Simulation summary

Within GGA-PBE, the (100) surface plane of LaMnFeGe2 (I-4m2, no. 119) (6.2 Å thick film) is found to have a magnetic moment per atom of 0.86 μ_B/atom.

Within PBE+D3(BJ), P substituting for Te (next to 3 In) in InGaSeTe (P3m1) (12.5% P) (remark: doubtful) is found to have a total spin magnetic moment of the cell of 0.312 μ_B and a max. atomic spin moment ms of 0.021 μ_B.

Within RPBE, a neutral V_Mo center in W2MoSi6 (C222, no. 21) (36-atom supercell) is found to have a calculated HOMO-LUMO gap of 0.000 eV.

TiTaC2 (R-3m, no. 166) was studied in AM05, where its electronic density of states near the Fermi level (within about 0.4 eV) equals 0.290 states/eV per atom.